Computed values

Compound; Space group; Theory; Volume [Å³/atom]
Ca1 Se6 Sr5; No. 189; hybrid DFT (HSE06); 30
Ir1 Rh2 V1 Y2; No. 12; DFT (PBEsol); 17
La2 Po1 Te1; No. 123; DFT (r2SCAN); 35
Mg1 Zr3; No. 166; PET-MAD-S 1.6 (machine-learned potential); 23
In1 Mg2 N1; No. 166; DFT (PBEsol); 17
Ag2 La4 O1; No. 139; DFT (PBEsol); 26
Ca1 Hf1 La2 O6; No. 14; DFT (r2SCAN); 14
O6 Pt2 Ru1; No. 162; optB88-vdW; 12
ordered BeGeP1.5Sb0.5; No. 5; SevenNet-l3i5 (machine-learned potential); 19
Au1 Pt4 Sn1; No. 11; DFT (PBEsol); 16
Ba1 S4 Ti1; No. 15; DFT (PBEsol); 27
Ba2 I2 S1; No. 12; r²SCAN+D3(BJ); 43